## Au4Cd (I4/m)
r2SCAN results
density: 16.67 g/cc
decomposition energy (negative if stable): 1 meV/atom
cohesive energy E_c: 3.08 eV per atom
N(E_F): 0.27 per eV per atom

## LiBe2F5 (Ccc2)
r2SCAN+rVV10 results
density: 2.11 g/cc
decomposition energy (negative if stable): 27 meV/atom
cohesive energy E_c: 5.16 eV per atom

## AgHgAuS2 (No. 15)
r2SCAN+rVV10 results
density: 8.31 g/cc
cohesive energy E_c: 2.93 eV per atom

## ordered ThBr0.5Cl1.5 (No. 156)
r2SCAN+rVV10 results
density: 6.74 g/cc
cohesive energy E_c: 5.03 eV per atom

## Sr2OF2 (No. 164)
r2SCAN results
density: 4.60 g/cc
decomposition energy (negative if stable): 53 meV/atom
cohesive energy E_c: 5.32 eV per atom

## Ca2CoFeO6 (No. 148)
r2SCAN+U results
density: 4.57 g/cc
decomposition energy (negative if stable): 67 meV/atom

## SrPbBrCl3 (Pmn21)
r2SCAN+rVV10 results
density: 4.90 g/cc
decomposition energy (negative if stable): 38 meV/atom
cohesive energy E_c: 3.81 eV per atom

## K3TlF4 (No. 139)
r2SCAN results
density: 4.20 g/cc
decomposition energy (negative if stable): 15 meV/atom